Computed values

According to band alignment in G0W0 (on r²SCAN's bands), the AlLi4CsAs2S(010) surface [Ibam, #72] has an ionisation energy by G0W0 of 2.02 eV and an electron affinity by G0W0 at the most stable face of -0.80 eV.

At the band alignment in G0W0 (on r²SCAN's bands) level, the AlBi2YSr4O12(101) surface [P2_1/c, #14] shows an ionisation energy by G0W0 of 6.18 eV, an electron affinity by G0W0 of 2.54 eV, a margin for making hydrogen at pH 7 by G0W0 of 1.49 eV, a margin for making oxygen at pH 7 by G0W0 of 0.93 eV and a limiting margin for splitting neutral water by G0W0 at the most stable face of 0.93 eV.

According to band alignment in G0W0 (on r²SCAN's bands), the InO4N(100) surface [P2_1/c, #14] has an ionisation energy by G0W0 of 9.82 eV and an electron affinity by G0W0 at the most stable face of 4.98 eV.

According to band alignment in G0W0 (on r²SCAN's bands), the (001) surface of BaPr2Sc2O7 [P42/mnm] (against: Si) (remark: from the mean of two faces 1.4 eV apart; 4f levels left out) has an ionisation energy by G0W0 of 5.75 eV, an electron affinity by G0W0 of -0.21 eV, a barrier for electrons from silicon by G0W0 at the most stable face of 4.82 eV, a barrier for holes from silicon by G0W0 at the most stable face of -0.19 eV and a limiting barrier from silicon by G0W0 of -0.19 eV.

According to band alignment in G0W0 (on r²SCAN's bands), the CdCl2(110) surface [P4_2/mnm, #136] has an ionisation energy by G0W0 of 9.81 eV and an electron affinity by G0W0 at the most stable face of 4.92 eV.

At the band alignment in G0W0 (on r²SCAN's bands) level, the (001) surface of TlBi4V5W4O32 [P1] shows an ionisation energy by G0W0 of 10.13 eV and an electron affinity by G0W0 at the most stable face of 7.74 eV.

At the band alignment in G0W0 (on r²SCAN's bands) level, the (001) surface of Ti9W2O24 [C2] shows an ionisation energy by G0W0 of 9.73 eV and an electron affinity by G0W0 at the most stable face of 7.14 eV.

According to band alignment in G0W0 (on r²SCAN's bands), the HgF2·H2O(010) surface [P-1, #2] has an ionisation energy by G0W0 of 9.83 eV and an electron affinity by G0W0 of 5.09 eV.

According to band alignment in G0W0 (on r²SCAN's bands), the mullite-type Ga4Bi2O9(010) surface (remark: about 0.8 eV less on a face of like energy; the crystal distorts in a learned potential) has an ionisation energy by G0W0 of 7.34 eV and an electron affinity by G0W0 at the most stable face of 2.57 eV.

At the band alignment in G0W0 (on r²SCAN's bands) level, the MgNdCsTe3(010) surface [Cmcm, #63] (remark: 4f levels left out) shows an ionisation energy by G0W0 of 4.28 eV and an electron affinity by G0W0 at the most stable face of 1.30 eV.

According to G₀W₀@r²SCAN, with the vacuum from r²SCAN, the (001) surface of Rb3NaMg6Sn2O12 [C2/m] has an ionisation energy by G0W0 of 2.78 eV and an electron affinity by G0W0 of -3.14 eV.

At the band alignment in G0W0 (on r²SCAN's bands) level, the TlHo3As4O16(100) surface [P-4m2, #115] (remark: 4f levels left out) shows an ionisation energy by G0W0 of 9.75 eV and an electron affinity by G0W0 at the most stable face of 5.12 eV.

At the band alignment in G0W0 (on r²SCAN's bands) level, the (10-1) surface of PbTi2O6 [C2/m] (remark: about 0.3 eV more on a face of like energy) shows an ionisation energy by G0W0 of 8.20 eV and an electron affinity by G0W0 at the most stable face of 5.92 eV.

At the band alignment in G0W0 (on r²SCAN's bands) level, the Mo2TiZrO10(001) surface [P-1, #2] shows an ionisation energy by G0W0 of 9.93 eV and an electron affinity by G0W0 at the most stable face of 6.08 eV.

At the band alignment in G0W0 (on r²SCAN's bands) level, the (010) surface of Ga3AlO6 [Pna21] (remark: about 0.5 eV less on a face of like energy) shows an ionisation energy by G0W0 of 9.78 eV and an electron affinity by G0W0 at the most stable face of 4.06 eV.

According to band alignment in G0W0 (on r²SCAN's bands), the NbLiF6(0001) surface [R-3, #148] has an ionisation energy by G0W0 of 13.21 eV and an electron affinity by G0W0 at the most stable face of 3.43 eV.